Computed values

* Ti in P63/mmc, Ca substituting for Ti at the I2 intrinsic stacking fault on (0001): DFT (r2SCAN) (remark: this method probably overstates the magnetism) μ(Ca) at the nearest site to the fault plane 0.02 μB